1. AlHf2NbO8 (I-4m2): HLE17 hole mass (harmonic mean over directions) 2.511 m_e, median energy of the optical transitions 8.198 eV
2. HfPtS3Te (P3m1, no. 156), ε_[0001] = +3%, uniaxial: rev-vdW-DF2 (remark: doubtful: the gap is so narrow that the bands may be inverted) hole mass (harmonic mean over directions) 2.119 m_e
3. BeCu2SiTeSe3 (P1, no. 1): DFT (r2SCAN) hole mass (harmonic mean over directions) 0.320 m_e
4. BeHg2ZnTe4 (R3m): DFT (r2SCAN) hole mass (harmonic mean over directions) 0.122 m_e
5. SrZrP2O8 (P-3m1, no. 164): LAK hole mass (harmonic mean over directions) 2.248 m_e
6. B5PAs3Sb (R3m), -1% biaxial strain in the (0001) plane: TASK hole mass (harmonic mean over directions) 0.250 m_e
7. InSH (Pm, no. 6), ε_[001] = -2%, uniaxial: SCAN+rVV10 hole mass (harmonic mean over directions) 2.435 m_e
8. SrNiO3 (P6_3mc, no. 186), biaxially strained by -2.25% in the (11-20) plane: DFT (r2SCAN) (remark: doubtful) hole mass (harmonic mean over directions) 4.029 m_e
9. BaCaNH (P6_3mc, no. 186), ε_[0001] = -1.2%, uniaxial: DFT (r2SCAN) hole mass (harmonic mean over directions) 1.918 m_e, energy relative to the unstrained cell 0.726 meV/atom, uniaxial stress, positive in tension -0.889 GPa
10. Sr3Ga3Ge2TaO14 (P321, no. 150): r2SCAN+D3(BJ) (remark: doubtful) hole mass (harmonic mean over directions) 3.290 m_e
11. α-CF4 (C2/c, no. 15), 1 GPa: HSE06+D3 (remark: doubtful: two programs disagree under rVV10) hole mass (harmonic mean over directions) 7.788 m_e
12. Ba2InGaO5 (Cm): DFT-PBEsol hole mass (harmonic mean over directions) 3.743 m_e
13. ordered inverse spinel Zn2TiO4, biaxially strained by +1.5% in the (001) plane: DFT-PBEsol (remark: doubtful) hole mass (harmonic mean over directions) 2.513 m_e
14. Si2HCl5 (P2_1/c, no. 14), 1.5 GPa: TASK hole mass (harmonic mean over directions) 2.714 m_e
15. C7H5P (Pc, no. 7): rVV10 (remark: doubtful) hole mass (harmonic mean over directions) 2.523 m_e
16. Ba3Mo2O9 (R-3m): vdW-DF-cx (remark: doubtful) hole mass (harmonic mean over directions) 2.223 m_e
17. Na2LaYSe4 (P2/m, no. 10): WC hole mass (harmonic mean over directions) 0.538 m_e
18. SiH2Br2 (C2/c), at 2 GPa: rVV10 (remark: doubtful) hole mass (harmonic mean over directions) 1.406 m_e
19. C8H6I4 (P-1, no. 2), 3 GPa: DFT (LDA) hole mass (harmonic mean over directions) 0.843 m_e
20. Cs3NbO4 (Imm2, no. 44): hybrid DFT (HSE06) (remark: doubtful) hole mass (harmonic mean over directions) 5.143 m_e
21. Bi2S3 (P31c, no. 159), biaxially strained by +1.6% in the (0001) plane: DFT (LDA) (remark: doubtful) hole mass (harmonic mean over directions) 1.326 m_e
22. Al5Ga3N8 (C222), -1.5% uniaxial strain along [100]: TASK (remark: doubtful) hole mass (harmonic mean over directions) 0.550 m_e
23. Ga5Al3As8 (R3m), +1% uniaxial strain along [11-20], other dimensions held: DFT (r2SCAN) hole mass (harmonic mean over directions) 0.191 m_e, energy relative to the unstrained cell 0.944 meV/atom, uniaxial stress, positive in tension 1.413 GPa
24. CsCuSe (P6_3/mmc, no. 194): DFT (r2SCAN) hole mass (harmonic mean over directions) 0.241 m_e, median energy of the optical transitions 4.638 eV